a mean-field microkinetic model on optB88-vdW//rev-vdW-DF2 (worse than guessing on published processes) predicts that thermal ALD of Ir on Ir(111) from Ir(CH2CHCH2)3, then O3, then H2 (doses: 10 Pa for 2 s then 100 Pa for 10 s then 100 Pa for 10 s, with 5 s purges) (remark: this model missed its lab check; the precursor already loosens a ligand as it lands; the model has no sink for the precursor's carbon, so any that stays limits growth; no growth of Ir; that may be false, as this functional puts deposition too far uphill; the outcome rests on a by-product's vapour pressure, which is very unsure) has a net GPC (Ir, 400 °C) of -0.043 atoms/nm².